Computed values

Within r²SCAN, GaSb3Ti2 (space group P-4m2, #115) is found to have an interband contribution to ε2 at 3 eV of 29 and an interband contribution to ε2 at 5 eV of 12.
Within r²SCAN+U, Cr3O13P3Zn (space group P2_1/m, #11) is found to have a heat of formation of -2.34 eV per atom.
Au2Cd3Cs2 (space group C2/m, #12) was studied in r²SCAN, where its Fermi-level density of states equals 0.33 per eV per atom.
V5W6Mo (space group Immm) was studied in r²SCAN, where its interband contribution to ε2 at 3 eV equals 20 and its interband contribution to ε2 at 5 eV equals 24.
AlMg14NiO16 (space group Pmmm, #47) was studied in r²SCAN+U, where its elastic constant C11 equals 318 GPa, its elastic constant C12 equals 104 GPa, its elastic constant C13 equals 97.2 GPa, its elastic constant C22 equals 315 GPa, its elastic constant C23 equals 100 GPa and its elastic constant C33 equals 281 GPa.
Bi2Hf6Pt (space group P-62m, #189) was studied in r²SCAN, where its partial DOS of Hf 5d states at EF per eV and Hf atom equals 0.65, its partial DOS of Pt 5d states at EF per eV and Pt atom equals 0.18, its partial DOS of Bi 6s states at EF per eV and Bi atom equals 0.006 and its partial DOS of Bi 6p states at EF per eV and Bi atom equals 0.047.
Am3O3Sb (space group C2/m, #12) was studied in r²SCAN, where its 6d orbital population per Am atom (occupied states) equals 1.4, its centre of gravity of the occupied Am 6d states with respect to the Fermi energy equals -4.03 eV, its 5f orbital population per Am atom (occupied states) equals 6.4, its centre of gravity of the occupied Am 5f states with respect to the Fermi energy equals -0.83 eV, its 5s orbital population per Sb atom (occupied states) equals 1.4 and its centre of gravity of the occupied Sb 5s states with respect to the Fermi energy equals -8.83 eV.
At2Fr (space group C2/m, #12) was studied in r²SCAN+rVV10 shifted to the HSE06 gap, where its n(0) equals 2.84, its optical dielectric constant equals 8.07, its Δn(λ → ∞) equals 2.418, its Δn at 589 nm equals 0.497, its lowest photon energy with direct absorption coefficient α_dir ≥ 1 μm⁻¹ equals 1.43 eV and its calculated blueshift of the absorption onset from the bandgap equals 0.07 eV.
Within HSE, CeIn4NaS8 (space group R3m, #160) is found to have a calculated smallest direct band-gap energy Eg,dir of 0.74 eV.
HfMo4Ta (space group Cmmm, #65) was studied in r²SCAN, where its heat of formation equals -0.14 eV per atom.
Ca4F2Sb3Sr2 (space group I4/mmm, #139) was studied in r²SCAN+rVV10, where its bare plasma frequency ωpl equals 1.81 eV, its root mean square (RMS) electron velocity on the Fermi surface equals 2.75 ×10⁵ m/s, its ρλ equals 44.3 ×10⁻¹⁶ Ω m², its minimum unscreened plasma frequency equals 0.69 eV, its highest plasma frequency ωp in any direction equals 2.17 eV and its ρ0λ along the best axis equals 32.0 ×10⁻¹⁶ Ω m².
Ir2ScY (space group P4/mmm, #123) was studied in r²SCAN, where its interband contribution to ε2 at 0.5 eV equals 64, its interband contribution to ε2 at 0.75 eV equals 66, its interband contribution to ε2 at 1 eV equals 50, its interband contribution to ε2 at 1.25 eV equals 32, its interband contribution to ε2 at 1.5 eV equals 21 and its interband contribution to ε2 at 2 eV equals 11.
Ag5Br8 (space group C2/m, #12) was studied in r²SCAN+rVV10, where its atomic volume equals 26.5 Å^3/atom.
Within r²SCAN, Sc5HfIr6 (space group Immm) is found to have a mean Bader charge on scandium atoms of 1.64 e, a mean Bader charge on hafnium atoms of 1.80 e and a mean Bader charge on iridium atoms of -1.67 e.
AgBaInSn2 (space group I-4m2, #119) was studied in r²SCAN, where its 5p orbital population per In atom (occupied states) equals 2.2, its centre of gravity of the occupied In 5p states with respect to the Fermi energy equals -3.84 eV, its 5s orbital population per Sn atom (occupied states) equals 1.4, its centre of gravity of the occupied Sn 5s states with respect to the Fermi energy equals -7.79 eV, its 5p orbital population per Sn atom (occupied states) equals 3.2 and its centre of gravity of the occupied Sn 5p states with respect to the Fermi energy equals -2.80 eV.
Within r²SCAN, bertrandite (Be4H2O9Si2) is found to have an elastic constant C44 of 95.8 GPa, an elastic constant C55 of 59.3 GPa and an elastic constant C66 of 64.8 GPa.
Within r²SCAN, AgO3Rh (space group R-3, #148) is found to have a magnitude of e²qQ/h at the O site of 4.23 MHz and a position of the highest-frequency peak in the oxygen NQR spectrum of 1.26 MHz.
Within r²SCAN, Cr2FeNRh (space group Pmm2, #25) is found to have a maximum sphere-projected spin moment of 2.82 Bohr magnetons.
Within r²SCAN, As2FeMnSr (space group I-4m2, #119) is found to have a ρλ along the worst axis of 808 ×10⁻¹⁶ Ω m².
AlFeY (space group Imma, #74) was studied in r²SCAN, where its ρλ along the worst axis equals 30.0 ×10⁻¹⁶ Ω m².
Within r²SCAN, CaCuP (space group P-6m2, #187) is found to have a mean Bader charge on calcium atoms of 1.43 e, a mean Bader charge on copper atoms of -0.15 e and a mean Bader charge on phosphorus atoms of -1.28 e.
B2Ir3Pu (space group P6/mmm, #191) was studied in r²SCAN, where its 6d orbital population per Pu atom (occupied states) equals 2.4, its centre of gravity of the occupied Pu 6d states with respect to the Fermi energy equals -3.73 eV, its 5f orbital population per Pu atom (occupied states) equals 5.4, its centre of gravity of the occupied Pu 5f states with respect to the Fermi energy equals -1.06 eV, its 5d orbital population per Ir atom (occupied states) equals 7.8 and its centre of gravity of the occupied Ir 5d states with respect to the Fermi energy equals -4.11 eV.
Within r²SCAN+rVV10, Bi2F12Hg (space group P-1, #2) is found to have a mean Bader charge on bismuth atoms of 3.00 e, a mean Bader charge on mercury atoms of 1.45 e and a mean Bader charge on fluorine atoms of -0.62 e.
Within r²SCAN, NiSn4Y2 (space group Amm2, #38) is found to have a bare intraband plasma frequency ħω_p of 3.98 eV, a lowest bare plasma energy over all polarisations of 2.95 eV, a ħω of the lowest plasmon of 13.97 eV, a solar absorptance at zero transmittance of 44 %, a fraction of daylight transmitted by a 10-nm-thick film of 22 % and a width of the hyperbolic frequency range of 0.00 eV.